DFT results

CMgN2 (R-3m) was studied in rev-vdW-DF2, where its ρ equals 2.44 g/cc and its signed distance to the hull of all other phases (positive above) equals -288 meV per atom. A (110)-oriented surface of Heusler GaNbNi2 (non-spin-polarized) was studied in r2SCAN meta-GGA, where its γ_surf equals 1.99 J/m². In the lab, Si2V (P6422) shows a density of 4.71 g/cm³ (CrSi2 type, X-ray density). C40 Si2V (P6422) was studied in optB86b-vdW, where its ρ equals 4.67 g/cc, its signed distance to the hull of all other phases (positive above) equals -143 meV per atom and its total density of states (TDOS) at E_F equals 0.69 per eV per atom. Within r²SCAN+rVV10, Ba5Bi3O (Pnma) is found to have an E_f of -1.54 eV per atom.